Simulation summary

formula, case, theory, remark, result
low-density a-InGaZnO4 (ρ = 4.75 g/cm³), "O atom (bonded to 1 In and 2 Zn; 2.84 Å from the defect) at interstitial H (charge -1; as H on metal; nearest metals Zn at 1.7 Å, In at 1.9 Å, In at 3.4 Å, Zn at 3.5 Å and Ga at 3.5 Å)", LAK on r²SCAN geometries, such values missed their lab check; a learned potential made the glass; usually not the lowest form at this charge; includes a lasting rearrangement of the glass, oxygen-17 quadrupolar coupling C_Q 3.86 MHz
amorphous InGaZnO_x (In/Ga/Zn molar ratio 1/1/2), "O atom (bonded to 1 In and 2 Zn at 1.89 to 2.03 Å), no defects, quench #5", r²SCAN with semicore states, such values missed their lab check; a learned potential made the glass, oxygen-17 quadrupolar coupling C_Q 4.43 MHz
In-Ga-O in the amorphous phase (In:Ga at. ratio 3:1), "O atom (bonded to 3 In and 1 Ga at 2.00 to 2.18 Å), no defects, quench #1", r²SCAN with semicore states, such values missed their lab check; a learned potential made the glass, oxygen-17 quadrupolar coupling C_Q -1.63 MHz
amorphous InGaZnO_x (In/Ga/Zn molar ratio 3/1/2), "O atom (bonded to 2 In and 2 Zn; 3.52 Å from the defect) at interstitial H (charge -1; as H on metal; nearest metals In at 1.8 Å, In at 2.0 Å, In at 2.8 Å, In at 3.0 Å and In at 3.4 Å)", LAK on r²SCAN geometries, such values missed their lab check; a learned potential made the glass; usually not the lowest form at this charge; includes a lasting rearrangement of the glass, oxygen-17 quadrupolar coupling C_Q -1.53 MHz
amorphous In-Zn oxide (In:Zn = 1:3), "O atom (bonded to 4 Zn; 2.57 Å from the defect) at an O vacancy (charge +2; the missing O was bonded to 4 Zn; nearest metals Zn at 2.4 Å, Zn at 2.5 Å, Zn at 2.5 Å, Zn at 2.6 Å and Zn at 2.8 Å)", r2SCAN, "such values missed their lab check; a learned potential made the glass; the sign means little, as η is near 1", oxygen-17 quadrupolar coupling C_Q 2.52 MHz; quadrupolar asymmetry parameter η_Q 0.94
amorphous InGaZnO_x (In/Ga/Zn molar ratio 2/2/1), "O atom (bonded to 1 In, 2 Ga and 1 Zn at 1.93 to 2.16 Å), no defects, quench #3", r²SCAN with semicore states, such values missed their lab check; a learned potential made the glass, oxygen-17 quadrupolar coupling C_Q 3.63 MHz
In2O3 in the amorphous state, "O atom (bonded to 4 In; 3.26 Å from the defect) at an O vacancy holding two H (charge +2; as one H on metal and a hydroxyl; the missing O was bonded to 4 In; nearest metals In at 1.9 Å, In at 2.2 Å, In at 2.3 Å, In at 2.5 Å and In at 3.7 Å)", LAK on r²SCAN geometries, such values missed their lab check; a learned potential made the glass, oxygen-17 quadrupolar coupling C_Q -2.64 MHz
amorphous InGaZnO_x (In/Ga/Zn molar ratio 5/1/6), "O atom (bonded to 2 In and 2 Zn at 2.03 to 2.23 Å), no defects, quench #3", LAK on r²SCAN geometries, such values missed their lab check; a learned potential made the glass, oxygen-17 quadrupolar coupling C_Q 2.44 MHz
amorphous InGaZnO_x (In/Ga/Zn molar ratio 4/2/3), "O atom (bonded to 1 In and 2 Ga at 1.87 to 2.09 Å), no defects, quench #4", r2SCAN, such values missed their lab check; a learned potential made the glass, oxygen-17 quadrupolar coupling C_Q 4.38 MHz; quadrupolar asymmetry parameter η_Q 0.47